{"compound": "PbFCl-type BiOBr", "method": "rev-vdW-DF2", "theoretical density [g cm⁻³]": 7.94, "formation energy ΔE_cp relative to the most competing phases [meV/atom]": -89, "measured": "density = 8.082 g/cm³ (tetragonal, E0_1 type)"}
{"compound": "ZnS", "space_group": "R3m", "system": "(10-11) surface", "method": "DFT (r2SCAN)", "E_surf [J m-2]": 0.6}
{"compound": "zinc-blende BePo", "space_group": "#216", "method": "AMSET without the carriers' screening of phonons (r2SCAN's bands fitted to HSE06's, with spin-orbit coupling)", "hole mobility at 600 K (AMSET) [cm² V⁻¹ s⁻¹]": 220, "(S²σ)_max for hole doping (AMSET, T = 600 K) [μW/(cm K²)]": 25.4, "AMSET-predicted Seebeck coefficient α at n_h = 10¹⁹ cm⁻³ and T = 600 K [μV/K]": 299, "dimensionless figure of merit at 600 K, optimized over hole concentration, for an assumed phonon thermal conductivity": 0.91, "μ_h (AMSET, 600 K, second-best axis) [cm² V⁻¹ s⁻¹]": 220, "intrinsic hole–polar-phonon scattering rate at 600 K [per ps]": 20.1}
{"compound": "hexagonal LiIr", "space_group": "#187", "method": "DFT (r2SCAN)", "bulk modulus K [GPa]": 157}